Calculations on Ru with r2SCAN yield a λ at the reflectance dip of 410 nm and a R at the reflectance dip of 69 %.

With r2SCAN, we obtain for NiPRh [P4/nmm] a λ at the reflectance dip of 440 nm and a R at the reflectance dip of 45 %.